When trigonal InGaAl2Sb4 in P3m1 ((0001)-plane biaxial strain: -1%) is calculated with PBEsol, the a-axis lattice constant is 4.360 angstrom, the unit cell dimension c is 14.56 angstrom, the crystal density is 5.025 g/cm^3, the average distance from each atom to its closest neighbor is 2.672 angstrom, the min. Sb–1NN distance is 2.645 angstrom and the maximum first-shell bond length around antimony is 2.811 angstrom.

When trigonal GeBi2Sb2Te7 in P-3m1 is calculated with rVV10, the a-axis lattice constant is 4.417 angstrom, the unit cell dimension c is 24.12 angstrom, the crystal density is 6.630 g/cm^3 and the average distance from each atom to its closest neighbor is 3.100 angstrom.

When orthorhombic Mo2IrCu in Pmm2 is calculated with PBEsol, the a-axis lattice constant is 2.705 angstrom, the lattice constant b is 4.359 angstrom, the unit cell dimension c is 4.758 angstrom, the crystal density is 13.25 g/cm^3, the average distance from each atom to its closest neighbor is 2.679 angstrom and the min. Ir–1NN distance is 2.668 angstrom.

We ran PBEsol on tetragonal Ba2ZrPbO6 in P4/mmm and found that its a-axis lattice constant is 4.232 angstrom, its unit cell dimension c is 8.420 angstrom, its crystal density is 7.368 g/cm^3, its average distance from each atom to its closest neighbor is 2.270 angstrom, its min. Zr–1NN distance is 2.056 angstrom and its maximum first-shell bond length around zirconium is 2.116 angstrom.